{"formula": "Ge", "case": "B–H complex (B_Ge–Hᵢ), at the measured lattice, charge 0, C3v symmetry, local vibrational mode: the highest of 4, mainly a stretch of B-H", "xc": "GGA-PBEsol", "remark": "rough, as the stretch pulls hard on its neighbours", "harmonic wavenumber for a supercell of 64 lattice sites with single-k-point sampling [cm^-1]": 1903}
{"formula": "β-Si3N4(0001) with 6.0 NH2 and 6.0 NH per nm²", "case": "band of the antisymmetric Si-N stretch of N bonded to two C and Si (one mode per cell) at the reacting site after the step N-H* + SiMe2(NMe2)2 → N-SiMe(NMe2)2* + CH4, 1.5 nm² cell", "xc": "GGA-PBEsol", "remark": "such values missed their lab check in r2SCAN+rVV10; the product may have lower forms", "harmonic vibrational wavenumber ν̃ [cm^-1]": 651}
{"formula": "HfZrO4", "sg": "Pc", "case": "Y on Zr's site next to interstitial H, polar orthorhombic phase, Hf and Zr in alternate (001) planes, charge -2, C1 symmetry, local vibrational mode: the highest of 3", "xc": "HSE06 at r2SCAN's lattice", "harmonic wavenumber for a supercell of 96 lattice sites with single-k-point sampling [cm^-1]": 1454}
{"formula": "monoclinic HfO2", "sg": "P21/c", "case": "Si on Hf's site next to interstitial N, charge -1, at a 4-fold site of O, C1 symmetry, local vibrational mode: the highest of 4, mainly a stretch of O-N", "xc": "PBEsol at r2SCAN's lattice", "remark": "its lab check passed, but had no case like this", "ω_harm [cm^-1]": 974}
{"formula": "Si(100)-(2×1), with one H on each dimer atom", "case": "band of the skeletal bend at CH bonded to two C and Ru (mixed with the antisymmetric Ru-C stretch of CH bonded to two C and Ru; 2 modes per cell) at the reacting site after the step Si-H* + RuCp2 → Si-Ru(C5H5)* + CpH, 1.2 nm² cell", "xc": "r2SCAN+rVV10", "remark": "the product may have lower forms", "harmonic freq. (intensity-weighted avg.) [cm^-1]": 589, "harmonic frequency with H replaced by D [cm^-1]": 526}
{"formula": "4H-SiC", "sg": "P6₃mc", "case": "Mg–C complex (Mg_Si–Cᵢ), 4H polytype, charge -2, Cs symmetry, local vibrational mode: the 2nd highest of 3, mainly a stretch of Si-C", "xc": "r²SCAN", "remark": "may lie within the host's longitudinal optical band", "ω_harm [cm^-1]": 975, "ω_harm (¹²C → ¹³C at the defect's C) [cm^-1]": 967, "harmonic wavenumber for ¹²C → ¹³C substitution at a site 1.33 Å from the C atom of the defect [cm^-1]": 967}
{"formula": "gaseous CHBr", "case": "name: bromomethylene", "xc": "ωB97X-D3(BJ)", "remark": "a ground state's spin is unsure", "harmonic normal-mode frequency no. 1 of 3 counted from the lowest [cm^-1]": 722, "harmonic normal-mode frequency no. 2 of 3 counted from the lowest [cm^-1]": 1023, "harmonic normal-mode frequency no. 3 of 3 counted from the lowest [cm^-1]": 2998}
{"formula": "quartz (SiO₂)", "sg": "P3₂21", "case": "C–F complex (C_Si–F_O), charge 0, C1 symmetry, local vibrational mode: the highest of 4, mainly a stretch of O-C", "xc": "HSE06 at r2SCAN's lattice", "remark": "its lab check passed, but had no case like this", "ω_harm [cm^-1]": 1347}
{"formula": "gaseous ZnCl(OH)", "case": "name: chloro(hydroxo)zinc", "xc": "ωB97X-D3(BJ)", "harmonic normal-mode frequency no. 1 of 6 counted from the lowest [cm^-1]": 135, "harmonic normal-mode frequency no. 2 of 6 counted from the lowest [cm^-1]": 142, "harmonic normal-mode frequency no. 3 of 6 counted from the lowest [cm^-1]": 419, "harmonic normal-mode frequency no. 4 of 6 counted from the lowest [cm^-1]": 704, "harmonic normal-mode frequency no. 5 of 6 counted from the lowest [cm^-1]": 767, "harmonic normal-mode frequency no. 6 of 6 counted from the lowest [cm^-1]": 3918}
{"formula": "gaseous SeOF", "case": "name: fluorooxoselenium", "xc": "ωB97X-D3(BJ)", "harmonic normal-mode frequency no. 1 of 3 counted from the lowest [cm^-1]": 308, "harmonic normal-mode frequency no. 2 of 3 counted from the lowest [cm^-1]": 668, "harmonic normal-mode frequency no. 3 of 3 counted from the lowest [cm^-1]": 1022}
{"formula": "clean Cu(111)", "case": "band of the symmetric C-H stretch of CH3 bonded to C (one mode per cell) at the reacting site after the step EtSH → SEt* + H* (EtSH dissociates at a bond to H), 0.9 nm² supercell", "xc": "GGA-PBEsol", "remark": "such values missed their lab check in r2SCAN+rVV10; the product may have lower forms", "harmonic vibrational wavenumber ν̃ [cm^-1]": 2912}
{"formula": "surface-hydroxylated α-Al₂O₃(0001) with bridge-bonded OH at an areal density of 15.3 nm⁻²", "case": "loss peak (mostly the O-H stretch of OH bonded to two Al; the higher in wavenumber of 2 such) in the infrared difference spectrum (after less before, reacting groups only, field normal to the surface, 20 cm-1 line width) of the step O-H* + SiMe2(NMe2)2 → O-SiMe2(NMe2)* + HNMe2, 1.4 nm² supercell", "xc": "r2SCAN+rVV10", "remark": "such values missed their lab check in r2SCAN+rVV10; the product may have lower forms", "harmonic vibrational wavenumber ν̃ [cm^-1]": 3868}
{"formula": "GaN", "case": "B–H complex (B_Ga–Hᵢ), charge +1, Cs symmetry, local vibrational mode: the 3rd highest of 13", "xc": "r²SCAN", "ω_harm [cm^-1]": 934, "wavenumber ν̃ in the harmonic approximation for ²H on the defect's H site [cm^-1]": 923, "ω_harm (defect B: ¹¹B → ¹⁰B) [cm^-1]": 962}
{"formula": "monoclinic ZrO₂", "sg": "P2₁/c", "case": "Nb–H complex (Nb_Zr–Hᵢ), charge -1, C1 symmetry, local vibrational mode: the 2nd highest of 3", "xc": "HSE06 at r2SCAN's lattice", "ω_harm [cm^-1]": 1230}
{"formula": "Si0.5Ge0.5(100), with OH on each dimer's Si and H on its Ge, on alternate sides of the row", "case": "band of the Ge-H stretch of GeH bonded to two Ge and Si (mixed with the Ge-H stretch of GeH bonded to Ge and two Si; one mode per cell), 1.2 nm² supercell", "xc": "rev-vdW-DF2", "remark": "one random arrangement of the alloy", "harmonic vibrational wavenumber ν̃ [cm^-1]": 1965}
{"formula": "ZnGaInO₄", "sg": "P2/m", "case": "Zn–H complex (Zn_Ga–Hᵢ), Ga and Zn ordered in rows, charge 0, Cs symmetry, local vibrational mode: the 3rd highest of 3, a bend or wag of H across its bond to O", "xc": "HSE06 at r2SCAN's lattice", "ω_harm [cm^-1]": 827}
{"formula": "cubic In₂O₃", "case": "H–O complex (Hᵢ–Oᵢ), charge +1, C1 symmetry, local vibrational mode: the 2nd highest of 4, a bend or wag of H across its bond to O", "xc": "PBEsol at r2SCAN's lattice", "harmonic wavenumber for a supercell of 80 lattice sites with single-k-point sampling [cm^-1]": 1394}
{"formula": "gaseous NbF2Cl", "case": "name: chlorodifluoroniobium", "xc": "ωB97X-D3(BJ)", "harmonic normal-mode frequency no. 1 of 6 counted from the lowest [cm^-1]": 107, "harmonic normal-mode frequency no. 2 of 6 counted from the lowest [cm^-1]": 115, "harmonic normal-mode frequency no. 3 of 6 counted from the lowest [cm^-1]": 168, "harmonic normal-mode frequency no. 4 of 6 counted from the lowest [cm^-1]": 417, "harmonic normal-mode frequency no. 5 of 6 counted from the lowest [cm^-1]": 676, "harmonic normal-mode frequency no. 6 of 6 counted from the lowest [cm^-1]": 682}